Simulation summary

[r²SCAN+rVV10] CaPdBi (#216), (111) surface: surface energy = 0.96 J/m2